DFT results

* Ru3Al2Si (Cmmm, no. 65), (100) biaxial strain, ε∥ = +4.5%, ε⊥ = 0: optB86b-vdW calculated band gap 0.00 eV
* Cd4HgO5 (I4/m): AM05 calculated band gap 0.00 eV
* W2MoGe2Si4 (Fmm2, no. 42), applied [001]–[100] shear of +3%: rev-vdW-DF2 calculated band gap 0.00 eV
* NbMn2Te6 (C2/m), -1.6% biaxial strain in the (010) plane: DFT-HSE06 calculated band gap 0.00 eV
* Cd7BeS7Se (R3m): DFT-HSE06 calculated band gap 2.18 eV
* cinnabar-type HgSe, applied [11-20]–[1-100] shear of +3.6%: DD-r2SCANH calculated band gap 1.41 eV; vs lab value: unstrained HgSe (F-43m): band gap = 0.0 eV (zero-gap material)
* MgRuIn (Amm2), -2.4% biaxial strain in the (001) plane: DFT-HSE06 calculated band gap 0.00 eV
* Mo2W2S7Te (P3m1), -0.8% uniaxial strain along [11-20]: DFT-r2SCAN calculated band gap 0.63 eV
* TlAu2PO4 (I-42m, no. 121): HSEsol calculated band gap 1.75 eV
* InGa2 (I4/mmm, no. 139), biaxially strained by +3% in the (001) plane: DFT-r2SCAN calculated band gap 0.00 eV
* Sc2CF2 (R-3m, no. 166): B1WC calculated band gap 1.93 eV
* Cd2SnSiAs4 (Fmm2): r2SCAN0 (remark: doubtful: the run may have ended in a false, metastable or unconverged electronic or spin state) calculated band gap 0.18 eV